Simulation summary

PBEsol on HSE06 geometries gives an O dopant on an As site neighboring a Sn dopant on a Ga site (O_{As}–Sn_{Ga}) in gallium(III) arsenide (spin-1/2 defect with charge +1 in a roughly C_3v configuration) (remark: this charge is never the stable one) a net spin on all the As atoms of 0.44 electrons, a net spin on all the Ga atoms of 0.17 electrons, a net spin on all the O atoms of 0.09 electrons and a net spin on all the Sn atoms of 0.31 electrons.